* rhombohedral Mn2Cu4InSn (R-3m): r²SCAN volume 14.8 Å³ per atom
* trigonal SrNiOsO6 (P312): r2SCAN+U nearest neighbours (Os–O) 1.85 Å, nearest neighbours (Ni–O) 2.02 Å, nearest neighbours (Sr–O) 2.53 Å